DFT results

amorphous SiO2 film surface with an areal OH density of 4.1/nm², bis(ethylcyclopentadienyl)ruthenium adsorbed on a full inhibitor layer of pivalic acid (bound by tBuCOOH + OH* → C5H9O2* + H2O; 2.8 per nm²), less one molecule per cell,, 1.45 nm² of surface per supercell | transition-state theory on ωB97M-V//r²SCAN+rVV10 (remark: not checked against measurements; one patch of a glass that a learned potential made; the slab has a lower form; with estimated vibrations) | Arrhenius activation energy for molecular desorption (250 °C): 0.97 eV | log10 of the molecular desorption rate constant in s⁻¹ at 150 °C: 6.7 | log10 of the molecular desorption rate constant in s⁻¹ at 250 °C: 8.9 | log10 of the molecular desorption rate constant in s⁻¹ at 350 °C: 10.4
AlN(0001) with 0.75 ML NH2 + 0.25 ML NH3 on the surface Al atoms, tricarbonyl(1,3-cyclohexadiene)ruthenium adsorbed, 1.00 nm² of surface per supercell | transition-state theory on optB88-vdW//r²SCAN+rVV10 (remark: not checked against measurements; the polar slab has an unscreened field) | Arrhenius activation energy for molecular desorption (250 °C): 0.61 eV | log10 of the molecular desorption rate constant in s⁻¹ at 150 °C: 10.4 | log10 of the molecular desorption rate constant in s⁻¹ at 250 °C: 11.8 | log10 of the molecular desorption rate constant in s⁻¹ at 350 °C: 12.8
amorphous Ta2O5 with 4.7 OH per nm², tricarbonyl(trimethylenemethane)ruthenium adsorbed on a full inhibitor layer of trimethoxy(propyl)silane (bound by Si(nPr)(OMe)3 + H* → SiC5H13O2* + CH4O; 1.6 per nm²), 1.27 nm² cell | transition-state theory on rev-vdW-DF2//r²SCAN+rVV10 (remark: not checked against measurements; one patch of a glass that a learned potential made; the slab has a lower form; with estimated vibrations) | Arrhenius activation energy for molecular desorption (250 °C): 0.50 eV | log10 of the molecular desorption rate constant in s⁻¹ at 150 °C: 11.6 | log10 of the molecular desorption rate constant in s⁻¹ at 250 °C: 12.7
amorphous Al2O3 film surface with an areal OH density of 7.2/nm², Mo(CO)6 adsorbed on a full inhibitor layer of CF3COOH (bound by CF3COOH + OH* → C2O2F3* + H2O; 3.6 per nm²), 1.11 nm² of surface per supercell | transition-state theory on HSE06-D3(BJ)//r²SCAN+rVV10 (remark: not checked against measurements; one patch of a glass that a learned potential made; the slab has a lower form; with estimated vibrations) | Arrhenius activation energy for molecular desorption (250 °C): 0.42 eV | log10 of the molecular desorption rate constant in s⁻¹ at 150 °C: 11.4 | log10 of the molecular desorption rate constant in s⁻¹ at 250 °C: 12.4 | log10 of the molecular desorption rate constant in s⁻¹ at 350 °C: 13.0
amorphous MoO3 with 4.1 OH per nm² (a model of molybdenum's native oxide), HfCl4 adsorbed on a full inhibitor layer of (dimethylamino)trimethylsilane (bound by SiMe3(NMe2) + H* → SiC3H9* + C2H7N; 2.7 per nm²), 1.46 nm² cell | transition-state theory on optB88-vdW//r²SCAN+rVV10 (remark: not checked against measurements; one patch of a glass that a learned potential made; with estimated vibrations) | Arrhenius activation energy for molecular desorption (250 °C): 1.04 eV | log10 of the molecular desorption rate constant in s⁻¹ at 150 °C: 5.4 | log10 of the molecular desorption rate constant in s⁻¹ at 250 °C: 7.8 | log10 of the molecular desorption rate constant in s⁻¹ at 350 °C: 9.4
clean W(110), (cyclopentadienyl)trimethoxohafnium adsorbed on a full inhibitor layer of bis(dimethylamino)dimethylsilane (bound by SiMe2(NMe2)2 → SiC4H12N* + C2H6N*; 1.3 per nm²), less one molecule per cell,, 1.48 nm² of surface per supercell | transition-state theory on optB88-vdW//r²SCAN+rVV10 (remark: not checked against measurements; with estimated vibrations) | Arrhenius activation energy for molecular desorption (250 °C): 2.44 eV | log10 of the molecular desorption rate constant in s⁻¹ at 150 °C: -4.7 | log10 of the molecular desorption rate constant in s⁻¹ at 250 °C: 0.9 | log10 of the molecular desorption rate constant in s⁻¹ at 350 °C: 4.7
amorphous HfO2 with 6.7 OH per nm², HfCl4 adsorbed on a full inhibitor layer of acetic acid (bound by AcOH + OH* → C2H3O2* + H2O; 6.7 per nm²), 1.19 nm² cell | transition-state theory on r²SCAN+rVV10 (remark: not checked against measurements; one patch of a glass that a learned potential made; with estimated vibrations) | Arrhenius activation energy for molecular desorption (250 °C): 1.46 eV | log10 of the pre-exponential factor for molecular desorption in s⁻¹ at 250 °C: 18.6 | log10 of the molecular desorption rate constant in s⁻¹ at 150 °C: 1.2 | log10 of the molecular desorption rate constant in s⁻¹ at 250 °C: 4.5 | log10 of the molecular desorption rate constant in s⁻¹ at 350 °C: 6.8
hydroxylated monoclinic ZrO2(-111) facet bearing 4.5 bridging OH groups per square nanometer, HfI4 adsorbed, 1.33 nm² of surface per supercell | transition-state theory on r²SCAN+rVV10 (remark: not checked against measurements; includes a rearrangement of the surface) | Arrhenius activation energy for molecular desorption (250 °C): 3.19 eV | log10 of the pre-exponential factor for molecular desorption in s⁻¹ at 250 °C: 17.8 | log10 of the molecular desorption rate constant in s⁻¹ at 150 °C: -20.2 | log10 of the molecular desorption rate constant in s⁻¹ at 250 °C: -12.9 | log10 of the molecular desorption rate constant in s⁻¹ at 350 °C: -8.0 | log10 of the molecular desorption rate constant in s⁻¹ at 450 °C: -4.4
amorphous TiO2 film surface with an areal OH density of 4.1/nm², MoO2Cl2 adsorbed on a full inhibitor layer of 3-hexyne (bound by hexyne + H* → C6H11*; 2.7 per nm²), less one molecule per cell,, 1.46 nm² of surface per supercell | transition-state theory on optB88-vdW//r²SCAN+rVV10 (remark: not checked against measurements; one patch of a glass that a learned potential made; with estimated vibrations) | Arrhenius activation energy for molecular desorption (400 °C): 0.98 eV | log10 of the molecular desorption rate constant in s⁻¹ at 250 °C: 8.1 | log10 of the molecular desorption rate constant in s⁻¹ at 400 °C: 10.2 | log10 of the molecular desorption rate constant in s⁻¹ at 550 °C: 11.6
bare Mo(110), MoO2Cl2 adsorbed on a full inhibitor layer of acetylacetone (enol) (bound by Hacac → C5H7O2* + ½ H2; 3.3 per nm²), less one molecule per cell,, 1.54 nm² cell | transition-state theory on r²SCAN+rVV10 (remark: not checked against measurements; with estimated vibrations) | Arrhenius activation energy for molecular desorption (400 °C): 3.18 eV | log10 of the pre-exponential factor for molecular desorption in s⁻¹ at 400 °C: 18.2 | log10 of the molecular desorption rate constant in s⁻¹ at 250 °C: -12.5 | log10 of the molecular desorption rate constant in s⁻¹ at 400 °C: -5.7 | log10 of the molecular desorption rate constant in s⁻¹ at 550 °C: -1.3
bare TiN(100), MoCl5 adsorbed on a full inhibitor layer of pyrrole (bound by pyrrole → C4H4N* + ½ H2; 3.9 per nm²), 1.78 nm² cell | transition-state theory on r²SCAN+rVV10 (remark: not checked against measurements; with estimated vibrations) | Arrhenius activation energy for molecular desorption (400 °C): 2.18 eV | log10 of the pre-exponential factor for molecular desorption in s⁻¹ at 400 °C: 19.3 | log10 of the molecular desorption rate constant in s⁻¹ at 250 °C: -1.8 | log10 of the molecular desorption rate constant in s⁻¹ at 400 °C: 2.9 | log10 of the molecular desorption rate constant in s⁻¹ at 550 °C: 5.9
a-Si3N4 with 4.3 NH2/nm² and 4.3 NH/nm², bis(ethylcyclopentadienyl)ruthenium adsorbed on a full inhibitor layer of CF3COOH (bound by CF3COOH + NH2* → C2O2F3* + NH3; 3.4 per nm²), less one molecule per cell,, 1.16 nm² of surface per supercell | transition-state theory on HSE06-D3(BJ)//r²SCAN+rVV10 (remark: not checked against measurements; one patch of a glass that a learned potential made; the slab has a lower form; with estimated vibrations) | Arrhenius activation energy for molecular desorption (250 °C): 0.70 eV | log10 of the molecular desorption rate constant in s⁻¹ at 150 °C: 9.9 | log10 of the molecular desorption rate constant in s⁻¹ at 250 °C: 11.5 | log10 of the molecular desorption rate constant in s⁻¹ at 350 °C: 12.6
clean Ru(0001), RuO4 adsorbed on a full inhibitor layer of trichloro(propyl)silane (bound by Si(nPr)Cl3 → SiC3H7Cl* + 2 Cl*; 1.3 per nm²), 1.57 nm² of surface per supercell | transition-state theory on optB88-vdW//r²SCAN+rVV10 (remark: not checked against measurements; with estimated vibrations) | Arrhenius activation energy for molecular desorption (250 °C): 4.15 eV | log10 of the molecular desorption rate constant in s⁻¹ at 150 °C: -31.7 | log10 of the molecular desorption rate constant in s⁻¹ at 250 °C: -22.2 | log10 of the molecular desorption rate constant in s⁻¹ at 350 °C: -15.8
clean Cu(111), HfCl4 adsorbed on a full inhibitor layer of butyl(dimethylamino)dimethylsilane (bound by SiMe2(nBu)(NMe2) → SiC8H20N* + ½ H2; 1.3 per nm²), less one molecule per cell,, 1.48 nm² of surface per supercell | transition-state theory on optB88-vdW//r²SCAN+rVV10 (remark: not checked against measurements; with estimated vibrations) | Arrhenius activation energy for molecular desorption (250 °C): 1.12 eV | log10 of the molecular desorption rate constant in s⁻¹ at 150 °C: 3.5 | log10 of the molecular desorption rate constant in s⁻¹ at 250 °C: 6.1 | log10 of the molecular desorption rate constant in s⁻¹ at 350 °C: 7.8
unpassivated, adsorbate-free p(2x2) Si0.5Ge0.5(100) with buckled surface dimers, SiH3Cl adsorbed, 1.22 nm² of surface per supercell | transition-state theory on optB88-vdW//r²SCAN+rVV10 (remark: not checked against measurements; one random arrangement of the alloy) | Arrhenius activation energy for molecular desorption (250 °C): 0.38 eV | log10 of the molecular desorption rate constant in s⁻¹ at 150 °C: 10.6 | log10 of the molecular desorption rate constant in s⁻¹ at 250 °C: 11.5 | log10 of the molecular desorption rate constant in s⁻¹ at 350 °C: 12.1 | log10 of the molecular desorption rate constant in s⁻¹ at 450 °C: 12.5
bare TiSi2 (C54) (001), tetrakis(dimethylamido)hafnium adsorbed on a full inhibitor layer of (dimethylamino)trimethylsilane (bound by SiMe3(NMe2) → SiC3H9* + C2H6N*; 1.3 per nm²), less one molecule per cell,, 1.57 nm² of surface per supercell | transition-state theory on rev-vdW-DF2//r²SCAN+rVV10 (remark: not checked against measurements; the inhibitors move aside, over an unknown barrier; the slab has a lower form; with estimated vibrations) | Arrhenius activation energy for molecular desorption (250 °C): 2.60 eV | log10 of the molecular desorption rate constant in s⁻¹ at 150 °C: -6.9 | log10 of the molecular desorption rate constant in s⁻¹ at 250 °C: -0.9 | log10 of the molecular desorption rate constant in s⁻¹ at 350 °C: 3.1